Calculated properties

RbMnPuS$_3$ in Cmcm, orthorhombic by r2SCAN+rVV10 -> theoretical E$_g$ 0.55 eV
Ag4TiSe4 in I-42m by HSE06 hybrid DFT -> theoretical E$_g$ 1.96 eV
Tl2Mo9S11 in R-3 by HSE06 hybrid DFT -> theoretical E$_g$ 0.00 eV
Mg$_5$I$_2$O$_{12}$ in P1, triclinic by HSE06 hybrid DFT -> theoretical E$_g$ 4.49 eV